First-principles data

Crystal & Space group & Case & Method & Result \\
\hline
cubic BaSrCr$_2$O$_6$ & Fm$\bar{3}$m & - & GGA-PBEsol & lattice constant a 7.680 Å \\
trigonal HfSeTe & P$\bar{3}$m1 & two-dimensional (2D) nanosheet, 4 layers & r²SCAN & density of states within about 0.2 eV of the Fermi level 0.137 states/eV per atom \\